PBEsol ΔSCF on r2SCAN+rVV10 geometries predicts that a C atom (in a molecule with no bond to the surface; bonded to 2 H, N and C; one of 4 alike) of intact adsorbed SiH2(NEt2)2 on amorphous SiO2 surface with OH at an areal density of 4.1 nm⁻² (coverage 0.69 × 10¹⁴ cm⁻²) (remark: its lab check passed, but had no case like this; one small patch, and a learned potential made the glass; the surface is metastable, as it has a lower form) has a C 1s core-electron binding energy (CEBE) from the adsorbate-free substrate's vacuum level on a scale anchored to one measured line of 290.97 eV.